{"compound": "SrZrSbAsO₈", "space_group": "Cm", "method": "r2SCAN+rVV10", "remark": "doubtful: the cell and its end members may not have kept one structure", "energy of mixing from SrZrAs2O8 and SrZrSb2O8 in the C2/m structure [meV/atom]": 62.28}